Relaxed structures from a DFT study of interstitial C near the interface of Al2O3 on 4H-SiC(0001)

They can include metastable forms and reference structures, such as a clean host or a free molecule. Learned potentials proposed many of the starting structures, and made any amorphous part.

A periodic cell (Al50C76H4O81Si75, charge -1, net moment 1 μB), relaxed in r2SCAN:
286
Lattice="11.0974 0 0 -0.4268 11.0892 0 0.2194 0.2714 24.2736" pbc="T T T"
C 8.186 0.778 0.133
C 7.327 3.731 0.217
C 4.298 4.443 0.191
C 6.484 6.653 0.222
C 0.431 8.179 0.224
C 5.577 9.625 0.185
C 0.04 0.112 0.289
C 5.187 1.522 0.336
C 10.33 3.075 0.255
C 3.422 7.53 0.323
C 8.68 8.913 0.262
C 2.619 10.491 0.316
C 2.235 2.337 0.375
C 1.294 5.229 0.386
C 9.461 5.973 0.432
Si 6.493 0.261 0.801
Si 8.614 2.504 0.799
Si 4.742 6.197 0.772
Si 6.892 8.402 0.781
Si 0.874 9.901 0.829
Si 0.473 1.841 0.891
Si 5.623 3.272 0.853
Si 7.733 5.443 0.894
Si 1.698 7.009 0.885
Si 3.928 9.217 0.935
Si 9.005 10.68 0.881
Si 3.504 1.08 1.008
Si 2.649 4.056 0.998
Si 9.913 7.692 0.992
Si 10.706 4.737 1.062
C 6.475 0.3 2.731
C 8.607 2.522 2.734
C 4.741 6.234 2.714
C 6.91 8.443 2.712
C 0.915 9.939 2.749
C 3.483 1.074 2.847
C 0.505 1.815 2.787
C 5.613 3.277 2.76
C 2.626 4.035 2.849
C 7.737 5.475 2.786
C 1.753 6.972 2.789
C 9.883 7.71 2.847
C 3.899 9.216 2.803
C 9.023 10.668 2.774
C 10.723 4.748 2.892
Si 1.764 0.566 3.414
Si 9.88 1.308 3.396
Si 6.9 2.032 3.368
Si 3.922 2.803 3.441
Si 9.002 4.239 3.431
Si 6.025 5.005 3.388
Si 3.053 5.768 3.418
Si 8.163 7.21 3.403
Si 5.192 7.956 3.364
Si 2.187 8.705 3.404
Si 10.308 9.447 3.411
Si 7.319 10.166 3.381
Si 4.353 10.922 3.422
Si 0.92 3.521 3.463
Si 0.063 6.485 3.465
C 1.77 0.567 5.305
C 9.882 1.313 5.296
C 6.893 2.042 5.278
C 3.913 2.794 5.322
C 0.923 3.523 5.338
C 9.016 4.257 5.319
C 6.031 5.01 5.288
C 3.054 5.756 5.311
C 0.065 6.483 5.339
C 8.166 7.221 5.297
C 5.187 7.96 5.274
C 2.195 8.703 5.301
C 10.312 9.449 5.301
C 7.318 10.172 5.282
C 4.338 10.922 5.307
Si 6.471 0.318 5.913
Si 3.48 1.064 5.925
Si 0.492 1.796 5.936
Si 8.592 2.534 5.925
Si 5.626 3.285 5.919
Si 2.632 4.027 5.94
Si 10.73 4.755 5.944
Si 7.739 5.499 5.923
Si 4.762 6.244 5.923
Si 1.774 6.979 5.941
Si 9.875 7.723 5.924
Si 6.888 8.453 5.917
Si 3.908 9.193 5.918
Si 0.92 9.932 5.929
Si 9.024 10.675 5.914
C 6.464 0.319 7.795
C 3.48 1.068 7.806
C 0.498 1.797 7.819
C 8.591 2.539 7.812
C 5.63 3.293 7.805
C 2.633 4.024 7.823
C 10.733 4.756 7.825
C 7.752 5.508 7.804
C 4.764 6.245 7.81
C 1.774 6.972 7.824
C 9.877 7.727 7.799
C 6.887 8.456 7.803
C 3.905 9.197 7.812
C 0.925 9.928 7.811
C 9.024 10.678 7.798
Si 8.16 0.81 8.432
Si 5.195 1.564 8.418
Si 2.209 2.299 8.447
Si 10.302 3.023 8.438
Si 4.345 4.52 8.438
Si 9.456 6.008 8.443
Si 3.481 7.472 8.449
Si 0.486 8.201 8.442
Si 8.592 8.953 8.435
Si 2.628 10.438 8.447
Si 10.739 11.155 8.433
Si 7.333 3.798 8.452
Si 1.346 5.245 8.456
Si 6.474 6.731 8.452
Si 5.615 9.685 8.45
C 8.141 0.805 10.321
C 5.197 1.582 10.285
C 10.292 3.012 10.318
C 4.347 4.516 10.33
C 9.475 6.025 10.312
C 6.48 6.728 10.334
C 3.471 7.47 10.342
C 0.492 8.193 10.326
C 8.587 8.96 10.31
C 2.629 10.455 10.349
C 10.742 11.143 10.315
C 2.216 2.309 10.359
C 7.348 3.82 10.365
C 1.345 5.229 10.358
C 5.607 9.683 10.35
Si 0.493 1.786 10.905
Si 8.578 2.522 10.895
Si 5.646 3.297 10.909
Si 2.645 4.034 10.948
Si 10.708 4.753 10.944
Si 4.778 6.248 10.945
Si 1.758 6.952 10.947
Si 3.901 9.192 10.939
Si 0.924 9.908 10.939
Si 9.011 10.676 10.903
Si 6.428 0.325 10.962
Si 3.511 1.1 10.954
Si 7.802 5.567 11.028
Si 9.871 7.748 10.957
Si 6.887 8.447 10.993
H 0.52 1.736 12.379
H 4.746 6.223 12.434
O 10.604 4.697 12.529
O 9.071 10.747 12.537
O 6.207 0.393 12.59
O 3.672 1.209 12.63
O 8.471 2.432 12.552
O 5.648 3.244 12.575
O 2.81 4.055 12.631
O 1.797 6.913 12.596
O 9.749 7.921 12.608
O 6.915 8.311 12.591
O 3.807 9.286 12.582
O 0.909 9.711 12.574
O 8.006 5.74 12.651
Al 4.258 10.868 13.425
Al 4.08 2.976 13.56
Al 8.105 7.431 13.556
Al 1.982 8.501 13.64
Al 9.583 1.075 13.739
Al 6.936 2.387 13.75
Al 9.413 4.131 13.687
Al 10.133 9.451 13.694
Al 2.565 5.418 13.951
O 10.363 2.64 14.141
O 10.485 11.134 14.392
O 7.79 3.79 14.549
O 2.727 10.187 14.523
O 7.996 1.053 14.607
O 5.214 2.082 14.646
O 2.874 7.089 14.645
O 8.673 8.905 14.618
O 0.454 8.776 14.735
O 3.963 4.435 14.753
O 2.052 1.67 14.891
Al 1.097 11.053 14.869
O 1.294 4.534 14.973
Al 0.731 2.784 15.089
O 9.796 5.241 15.079
O 5.148 10.648 15.079
O 7.633 6.787 15.223
Al 7.959 5.109 15.745
Al 6.723 11.203 15.78
Al 0.176 5.49 15.995
Al 3.864 9.716 15.961
Al 4.792 1.41 16.215
Al 8.104 8.34 16.222
Al 4.571 4.426 16.428
Al 2.917 7.314 16.375
O 4.69 8.189 16.454
O 10.985 2.317 16.647
O 1.028 6.902 16.561
Al 0.339 8.597 16.561
O 0.578 10.644 16.604
O 6.348 4.327 16.726
O 2.335 8.957 16.684
O 6.438 1.385 16.901
O 7.342 9.981 16.873
O 3.491 11.169 17.003
O 4.08 2.787 17.143
O 9.675 8.405 17.13
O 8.859 4.981 17.347
Al 0.262 0.885 17.608
O 0.316 4.64 17.602
C 3.414 5.64 17.615
Al 6.92 2.921 17.72
O 7.183 7.358 17.693
Al 10.049 3.485 17.768
Al 1.956 10.363 17.808
O 8.576 2.522 18.14
Al 5.436 7.701 18.059
O 3.445 7.008 18.17
O 1.889 0.941 18.424
Al 8.541 6.399 18.376
Al 1.81 4.926 18.494
O 0.635 8.883 18.529
O 9.693 11.094 18.518
Al 3.302 2.014 18.554
Al 7.087 10.199 18.662
O 5.51 9.376 18.85
Al 9.926 8.966 18.991
O 10.704 2.484 19.225
O 2.83 9.66 19.171
O 2.349 3.366 19.259
Al 2.029 7.949 19.304
Al 9.21 1.303 19.424
O 6.184 3.407 19.358
O 9.783 7.136 19.386
O 7.355 0.711 19.546
O 4.601 1.105 19.505
O 5.353 6.442 19.632
O 8.164 9.212 19.579
Al 4.306 10.397 19.62
O 1.522 6.192 19.683
O 8.084 5.448 19.807
Al 6.42 5.072 20.002
Al 1.012 2.694 20.229
Al 6.008 1.965 20.433
Al 9.424 6.256 20.926
O 2.888 7.91 20.884
O 10.187 9.488 20.885
O 9.718 0.93 21.148
O 1.642 1.27 21.105
Al 4.312 6.9 21.081
O 0.693 4.089 21.242
Al 8.483 9.137 21.373
O 4.408 10.157 21.371
Al 1.504 5.795 21.451
O 4.539 2.54 21.619
O 3.422 5.418 21.624
Al -0.111 11.054 21.564
O -0.053 6.862 21.73
O 8.25 7.354 21.725
O 7.324 2.273 21.767
O 6.434 5.063 21.84
O 5.637 7.828 21.884
O 1.165 9.702 21.923
O 9.278 4.672 22.03
O 7.226 10.299 21.969
Al 3.113 1.459 22.138
Al 2.864 9.367 22.088
Al 8.393 0.853 22.373
Al 7.696 3.901 22.519
Al -0.037 8.497 22.535
Al 5.679 9.56 22.491
Al 4.029 4.057 22.622
Al 6.836 6.743 22.561
Al 10.859 4.157 22.761
O 9.367 9.157 23.113
O 2.95 11.057 23.108
O 11.184 0.596 23.165
O 2.679 2.831 23.178
O 1.212 5.26 23.237
O 3.501 8.148 23.194
H 5.383 1.785 23.516
H 9.74 6.285 23.618

A periodic cell (Al50C76H4O81Si75, charge -1, net moment 1 μB), relaxed in r2SCAN:
286
Lattice="11.0974 0 0 -0.4268 11.0892 0 0.2194 0.2714 24.2736" pbc="T T T"
C 8.168 0.781 0.121
C 10.313 3.067 0.225
C 7.301 3.731 0.213
C 4.27 4.425 0.179
C 6.473 6.639 0.222
C 0.424 8.192 0.211
C 5.575 9.611 0.181
C 0.042 0.074 0.296
C 5.164 1.501 0.315
C 3.416 7.5 0.282
C 8.663 8.896 0.264
C 2.575 10.463 0.278
C 2.203 2.323 0.374
C 1.281 5.223 0.382
C 9.449 5.964 0.429
Si 6.475 0.249 0.8
Si 8.594 2.505 0.79
Si 5.596 3.256 0.842
Si 4.728 6.175 0.765
Si 6.879 8.384 0.791
Si 0.448 1.826 0.88
Si 7.719 5.434 0.9
Si 1.691 7.003 0.87
Si 3.911 9.194 0.898
Si 0.862 9.882 0.882
Si 8.987 10.667 0.858
Si 3.479 1.058 0.979
Si 2.627 4.041 1.001
Si 9.903 7.685 0.99
Si 10.695 4.726 1.055
C 6.46 0.284 2.723
C 8.591 2.508 2.725
C 5.593 3.256 2.75
C 4.726 6.213 2.707
C 6.896 8.424 2.713
C 3.463 1.046 2.825
C 0.483 1.791 2.777
C 2.609 4.012 2.848
C 7.723 5.458 2.788
C 1.741 6.955 2.778
C 9.873 7.693 2.844
C 3.88 9.193 2.775
C 0.905 9.913 2.776
C 9.013 10.654 2.757
C 10.709 4.728 2.885
Si 1.748 0.546 3.419
Si 9.861 1.29 3.394
Si 6.883 2.015 3.365
Si 3.904 2.777 3.436
Si 8.988 4.222 3.433
Si 6.009 4.984 3.388
Si 3.037 5.747 3.418
Si 8.152 7.191 3.407
Si 5.176 7.936 3.358
Si 2.178 8.679 3.412
Si 10.291 9.428 3.419
Si 7.307 10.149 3.377
Si 4.335 10.899 3.412
Si 0.902 3.498 3.462
Si 0.052 6.466 3.464
C 1.755 0.546 5.308
C 9.867 1.291 5.295
C 6.877 2.02 5.273
C 3.897 2.768 5.318
C 0.907 3.5 5.337
C 9.003 4.235 5.318
C 6.016 4.987 5.286
C 3.038 5.732 5.312
C 0.052 6.462 5.339
C 8.155 7.2 5.298
C 5.171 7.939 5.268
C 2.182 8.677 5.305
C 10.295 9.429 5.306
C 7.305 10.152 5.277
C 4.32 10.898 5.299
Si 6.455 0.296 5.914
Si 3.465 1.04 5.933
Si 0.478 1.774 5.944
Si 8.577 2.512 5.928
Si 5.609 3.261 5.922
Si 2.616 4.001 5.946
Si 7.725 5.477 5.925
Si 4.747 6.22 5.925
Si 9.863 7.701 5.933
Si 6.874 8.432 5.916
Si 3.893 9.17 5.922
Si 0.906 9.909 5.937
Si 9.008 10.655 5.92
Si 10.716 4.732 5.952
Si 1.759 6.955 5.952
C 6.446 0.292 7.796
C 3.466 1.043 7.815
C 0.485 1.774 7.826
C 8.574 2.514 7.811
C 5.613 3.266 7.806
C 2.617 3.997 7.83
C 10.721 4.733 7.832
C 7.739 5.484 7.803
C 4.749 6.22 7.811
C 1.758 6.946 7.836
C 9.867 7.705 7.809
C 6.873 8.431 7.8
C 3.888 9.171 7.813
C 0.911 9.902 7.819
C 9.008 10.655 7.802
Si 8.141 0.785 8.438
Si 5.181 1.538 8.435
Si 10.284 2.998 8.444
Si 4.328 4.492 8.448
Si 8.577 8.928 8.441
Si 10.725 11.131 8.441
Si 2.196 2.273 8.473
Si 7.316 3.774 8.454
Si 1.336 5.218 8.476
Si 9.442 5.985 8.45
Si 6.46 6.705 8.452
Si 3.466 7.446 8.456
Si 0.475 8.179 8.466
Si 5.596 9.656 8.452
Si 2.614 10.413 8.461
C 8.119 0.779 10.325
C 5.187 1.552 10.303
C 10.269 2.988 10.319
C 4.331 4.487 10.337
C 9.461 6.004 10.319
C 6.468 6.698 10.332
C 3.456 7.439 10.347
C 8.57 8.935 10.317
C 5.583 9.643 10.345
C 10.728 11.119 10.317
C 2.203 2.277 10.391
C 7.328 3.798 10.359
C 1.339 5.201 10.382
C 0.484 8.172 10.366
C 2.616 10.427 10.36
Si 0.467 1.762 10.924
Si 8.55 2.5 10.899
Si 5.63 3.272 10.929
Si 10.694 4.727 10.947
Si 4.767 6.218 10.946
Si 8.995 10.657 10.9
Si 6.407 0.277 10.977
Si 3.508 1.066 11.001
Si 2.642 3.998 10.995
Si 7.787 5.538 11.029
Si 1.754 6.922 10.976
Si 9.854 7.726 10.976
Si 6.867 8.417 10.992
Si 3.877 9.159 10.951
Si 0.913 9.901 10.97
H 0.452 1.705 12.393
H 4.742 6.207 12.433
O 10.591 4.682 12.528
O 9.061 10.736 12.531
O 6.192 0.248 12.592
O 8.418 2.435 12.55
O 5.647 3.254 12.586
O 1.843 6.893 12.636
O 9.722 7.903 12.629
O 6.88 8.268 12.588
O 3.749 9.228 12.604
O 0.907 9.75 12.618
O 3.703 1.13 12.655
O 2.83 4.039 12.672
O 7.993 5.706 12.659
Al 4.24 10.814 13.455
Al 8.059 7.397 13.57
Al 4.133 3.038 13.702
Al 9.38 4.15 13.684
Al 2.044 8.522 13.676
Al 10.035 9.435 13.714
Al 9.545 1.062 13.766
Al 6.95 2.426 13.782
Al 2.594 5.481 13.94
O 10.28 2.648 14.145
O 1.703 1.49 14.435
O 10.27 11.036 14.535
O 7.963 1.053 14.606
O 5.352 2.046 14.619
O 7.782 3.818 14.599
O 8.597 8.88 14.612
O 2.737 10.111 14.614
O 4.1 4.659 14.685
O 2.861 7.155 14.733
O 0.458 8.867 14.77
Al 0.953 10.913 14.772
O 1.316 4.547 14.941
Al 0.721 2.769 14.986
O 9.798 5.279 15.042
O 5.11 10.592 15.165
O 7.595 6.804 15.256
Al 7.979 5.151 15.773
Al 6.703 11.226 15.792
O 3.296 2.364 15.947
Al 0.179 5.482 15.976
Al 3.821 9.63 16.086
Al 4.758 1.294 16.159
Al 8.109 8.38 16.236
Al 4.578 4.644 16.402
Al 2.798 7.221 16.489
O 11.006 2.411 16.621
O 0.931 6.938 16.57
Al 0.353 8.658 16.616
O 0.612 10.687 16.616
O 6.39 4.528 16.792
O 4.563 8.054 16.793
O 6.409 1.39 16.916
O 2.305 8.899 16.889
O 7.335 10.019 16.902
C 3.946 2.962 17.056
O 3.551 11.066 17.134
O 9.676 8.49 17.15
O 9.009 5.117 17.325
O 3.285 5.702 17.315
Al 0.261 0.95 17.53
O 0.439 4.701 17.631
Al 6.835 2.974 17.665
Al 10.089 3.593 17.744
O 7.293 7.452 17.73
Al 1.944 10.472 17.867
O 8.537 2.667 18.058
Al 5.623 7.794 18.199
O 1.835 1.1 18.419
Al 1.959 5.148 18.438
Al 8.669 6.5 18.362
O 9.667 11.251 18.528
Al 3.304 2.096 18.637
O 0.562 9.064 18.622
Al 7.104 10.334 18.686
O 5.547 9.473 18.925
Al 9.889 9.105 18.972
O 10.623 2.654 19.245
O 2.398 3.569 19.306
Al 9.155 1.493 19.372
O 6.163 3.457 19.351
O 9.816 7.272 19.442
O 2.655 10.007 19.4
O 5.362 6.459 19.508
O 7.381 0.835 19.557
O 4.6 1.155 19.578
O 8.184 9.331 19.612
O 1.684 6.431 19.697
Al 4.285 10.448 19.68
O 8.14 5.516 19.757
Al 1.766 8.408 19.828
Al 6.48 5.114 19.922
Al 1.005 2.843 20.128
Al 5.943 2.04 20.447
O 3.381 8.123 20.594
Al 9.423 6.291 20.923
Al 4.424 6.883 21.044
O 10.204 9.709 20.962
O 1.512 1.373 21.064
O 9.619 1.173 21.193
O 0.653 4.182 21.208
Al 1.494 5.809 21.429
Al 8.513 9.189 21.402
Al 11.153 0.273 21.486
O 1.36 9.051 21.531
O 4.507 10.301 21.453
O 4.444 2.577 21.628
O 3.418 5.476 21.612
O 8.268 7.4 21.708
O 7.209 2.337 21.799
O 6.443 5.142 21.773
O 11.002 6.832 21.753
O 5.716 7.868 21.861
O 9.231 4.696 22.028
Al 3.019 9.321 22.031
O 7.266 10.359 21.974
Al 3.007 1.449 22.111
Al 8.267 0.942 22.372
Al 7.646 3.955 22.518
Al -0.019 8.518 22.53
Al 5.75 9.587 22.488
Al 3.939 4.069 22.615
Al 6.877 6.777 22.564
Al 10.827 4.211 22.741
O 2.74 10.963 23.029
O 0.353 0.328 23.147
O 3.508 8.043 23.132
O 9.355 9.131 23.124
O 2.603 2.816 23.176
O 1.222 5.255 23.23
H 5.358 1.77 23.495
H 9.722 6.288 23.615

A periodic cell (Al50C76H4O81Si75, charge -1, net moment 1 μB), relaxed in r2SCAN:
286
Lattice="11.0974 0 0 -0.4268 11.0892 0 0.2194 0.2714 24.2736" pbc="T T T"
C 8.165 0.763 0.133
C 10.305 3.053 0.237
C 7.299 3.708 0.23
C 4.274 4.406 0.186
C 6.472 6.62 0.237
C 0.418 8.175 0.21
C 5.571 9.595 0.198
C 0.034 0.054 0.301
C 5.162 1.485 0.321
C 3.408 7.483 0.298
C 8.656 8.877 0.263
C 2.568 10.445 0.289
C 2.203 2.308 0.369
C 1.277 5.206 0.387
C 9.445 5.947 0.434
Si 6.472 0.233 0.805
Si 8.591 2.488 0.8
Si 5.594 3.24 0.849
Si 4.725 6.158 0.767
Si 6.876 8.366 0.795
Si 0.445 1.812 0.869
Si 7.717 5.416 0.904
Si 1.684 6.988 0.873
Si 3.906 9.178 0.904
Si 0.856 9.864 0.883
Si 8.982 10.648 0.864
Si 3.476 1.043 0.979
Si 2.628 4.027 0.995
Si 9.899 7.67 0.988
Si 10.693 4.711 1.061
C 6.461 0.276 2.728
C 8.591 2.498 2.733
C 4.726 6.205 2.71
C 6.896 8.416 2.719
C 3.464 1.038 2.825
C 0.484 1.781 2.772
C 5.594 3.247 2.756
C 2.61 4.004 2.845
C 7.724 5.448 2.792
C 1.738 6.947 2.782
C 9.871 7.685 2.845
C 3.88 9.185 2.78
C 0.903 9.904 2.778
C 9.011 10.643 2.762
C 10.708 4.72 2.89
Si 1.748 0.538 3.411
Si 9.863 1.281 3.389
Si 6.885 2.008 3.365
Si 3.905 2.771 3.43
Si 8.988 4.214 3.432
Si 6.01 4.977 3.385
Si 3.038 5.74 3.411
Si 8.152 7.184 3.404
Si 5.176 7.929 3.356
Si 2.177 8.673 3.409
Si 10.291 9.42 3.416
Si 7.307 10.141 3.376
Si 4.336 10.892 3.408
Si 0.904 3.49 3.454
Si 0.051 6.46 3.461
C 1.76 0.546 5.302
C 9.871 1.29 5.291
C 6.883 2.021 5.274
C 3.903 2.768 5.314
C 0.912 3.499 5.331
C 9.006 4.234 5.316
C 6.019 4.988 5.285
C 3.042 5.733 5.305
C 0.055 6.463 5.335
C 8.157 7.201 5.296
C 5.175 7.94 5.269
C 2.187 8.68 5.302
C 10.299 9.429 5.304
C 7.309 10.153 5.276
C 4.327 10.898 5.295
Si 6.461 0.297 5.906
Si 3.472 1.04 5.918
Si 0.482 1.774 5.93
Si 8.583 2.513 5.921
Si 5.615 3.263 5.914
Si 2.623 4.004 5.931
Si 10.72 4.734 5.937
Si 7.729 5.479 5.918
Si 4.75 6.222 5.918
Si 1.764 6.959 5.937
Si 9.866 7.703 5.924
Si 6.879 8.434 5.91
Si 3.898 9.173 5.916
Si 0.911 9.911 5.929
Si 9.014 10.655 5.913
C 6.456 0.301 7.788
C 3.477 1.05 7.799
C 0.491 1.779 7.812
C 8.587 2.521 7.81
C 5.626 3.275 7.802
C 2.629 4.006 7.815
C 10.728 4.742 7.816
C 7.746 5.494 7.797
C 4.756 6.229 7.805
C 1.768 6.959 7.817
C 9.873 7.715 7.798
C 6.881 8.443 7.794
C 3.896 9.183 7.809
C 0.919 9.912 7.814
C 9.016 10.663 7.797
Si 8.15 0.792 8.429
Si 5.19 1.545 8.414
Si 2.205 2.278 8.434
Si 10.301 3.01 8.428
Si 7.333 3.785 8.444
Si 4.342 4.502 8.435
Si 1.343 5.235 8.44
Si 9.452 5.998 8.435
Si 6.468 6.72 8.44
Si 3.474 7.459 8.444
Si 0.481 8.186 8.447
Si 8.586 8.939 8.436
Si 5.606 9.669 8.445
Si 10.731 11.138 8.433
Si 2.622 10.425 8.451
C 8.131 0.793 10.318
C 5.199 1.567 10.283
C 2.214 2.291 10.336
C 10.301 3.007 10.31
C 4.351 4.496 10.338
C 1.348 5.228 10.332
C 9.475 6.025 10.302
C 6.476 6.725 10.313
C 3.467 7.462 10.335
C 0.492 8.181 10.338
C 8.582 8.953 10.313
C 5.596 9.669 10.339
C 10.736 11.13 10.315
C 7.36 3.815 10.36
C 2.626 10.454 10.361
Si 0.496 1.772 10.897
Si 8.591 2.51 10.873
Si 5.668 3.276 10.888
Si 2.625 4.016 10.921
Si 10.715 4.759 10.913
Si 4.782 6.244 10.931
Si 1.765 6.941 10.949
Si 3.893 9.183 10.946
Si 9.004 10.671 10.908
Si 6.417 0.3 10.972
Si 3.514 1.106 10.961
Si 7.801 5.582 11.016
Si 9.867 7.748 10.974
Si 6.876 8.443 10.986
Si 0.92 9.899 10.951
H 0.531 1.726 12.37
H 4.768 6.252 12.41
O 8.522 2.398 12.529
O 10.656 4.764 12.501
O 9.06 10.771 12.541
O 6.164 0.321 12.593
O 5.72 3.182 12.572
O 2.715 4.011 12.585
O 7.988 5.817 12.62
O 1.84 6.9 12.61
O 9.742 7.95 12.626
O 6.888 8.338 12.585
O 3.777 9.285 12.591
O 0.897 9.702 12.582
O 3.698 1.266 12.653
Al 4.194 10.865 13.412
Al 4.082 3.111 13.457
Al 8.091 7.474 13.55
Al 9.593 1.131 13.725
Al 7.09 2.542 13.712
Al 9.585 4.199 13.729
Al 1.953 8.555 13.704
Al 10.095 9.499 13.726
Al 2.563 5.583 13.887
O 10.445 2.673 14.121
O 4.171 4.812 14.3
O 10.454 11.183 14.401
O 7.928 3.912 14.478
O 2.69 10.211 14.54
O 7.966 1.161 14.616
O 8.612 8.973 14.62
O 2.799 7.211 14.725
O 0.419 8.889 14.798
O 2.063 1.68 14.939
O 5.096 2.589 14.909
Al 1.044 11.083 14.941
O 1.4 4.602 14.969
Al 0.801 2.858 15.117
O 9.949 5.261 15.118
O 4.999 10.966 15.126
O 7.708 6.805 15.222
Al 7.094 0.251 15.813
Al 4.991 4.348 15.78
Al 8.156 5.17 15.771
Al 3.773 9.834 16.03
Al 0.309 5.507 16.109
Al 8.041 8.403 16.23
Al 4.698 1.464 16.266
Al 2.854 7.433 16.483
O 4.633 8.352 16.473
O 6.599 4.366 16.621
O 0.999 7.002 16.601
Al 0.305 8.669 16.643
O 10.987 2.466 16.654
O 0.508 10.771 16.669
O 2.265 9.075 16.794
O 6.382 1.498 16.928
O 7.265 10.074 16.87
O 3.413 11.241 17.081
C 3.663 4.197 17.175
O 9.605 8.491 17.161
O 3.922 2.72 17.339
O 9.076 5.165 17.375
Al 0.216 1.045 17.665
Al 6.957 2.99 17.734
O 0.591 4.717 17.723
O 7.116 7.415 17.677
Al 10.186 3.664 17.842
O 3.495 6.676 17.919
Al 1.865 10.488 17.891
O 8.623 2.681 18.145
Al 5.257 7.61 18.055
Al 2.345 5.16 18.423
Al 8.549 6.55 18.377
O 1.805 1.087 18.497
O 0.54 9.026 18.596
O 9.657 11.199 18.57
Al 6.983 10.216 18.674
Al 3.261 2.026 18.799
O 5.425 9.372 18.878
Al 9.856 9.118 18.983
O 10.72 2.539 19.225
Al 9.139 1.42 19.401
O 6.192 3.419 19.357
O 9.741 7.288 19.448
O 2.621 9.966 19.371
O 7.343 0.777 19.526
O 2.502 3.477 19.513
O 4.6 1.077 19.585
O 5.393 6.404 19.619
O 8.127 9.306 19.608
Al 4.246 10.339 19.733
O 8.117 5.483 19.758
O 1.68 6.384 19.778
Al 1.782 8.306 19.794
Al 6.463 5.075 19.984
Al 1.032 2.828 20.199
Al 5.959 1.972 20.435
O 3.402 8.148 20.617
Al 9.391 6.272 20.912
O 10.167 9.683 20.952
O 1.512 1.325 21.114
Al 4.409 6.866 21.053
O 9.608 1.147 21.2
O 0.593 4.152 21.239
Al 1.464 5.768 21.443
Al 8.477 9.15 21.393
O 1.333 8.999 21.509
O 4.482 10.295 21.498
Al 10.718 11.323 21.489
O 4.472 2.528 21.638
O 3.413 5.462 21.658
O 8.23 7.368 21.71
O 7.213 2.291 21.802
O 6.429 5.086 21.826
O 10.947 6.792 21.773
O 5.686 7.847 21.923
O 9.193 4.67 22.04
Al 2.978 9.287 22.047
O 7.249 10.334 21.986
Al 3.024 1.421 22.125
Al 8.266 0.907 22.389
Al 7.635 3.909 22.537
Al -0.042 8.479 22.518
Al 5.732 9.563 22.511
Al 3.967 4.047 22.607
Al 6.854 6.743 22.578
Al 10.783 4.213 22.76
O 2.701 10.935 23.047
O 9.333 9.089 23.123
O 0.288 0.27 23.155
O 2.623 2.801 23.175
O 1.195 5.24 23.244
O 3.471 8.028 23.157
H 5.361 1.757 23.501
H 9.717 6.275 23.62
